Computed values

amorphous InGaZnO4, 96 O atoms, pristine, quenched model 2
functional: LAK on r2SCAN geometries
remark: such values missed their lab check; a learned potential made the glass
avg. ¹⁷O QCC magnitude (C_Q, all sites): 3.44 MHz
mean oxygen-17 quadrupolar coupling magnitude C_Q for the 50 atoms with 3 metal nearest neighbours: 4.36 MHz
mean oxygen-17 quadrupolar coupling magnitude C_Q for the 45 atoms with 4 metal nearest neighbours: 2.44 MHz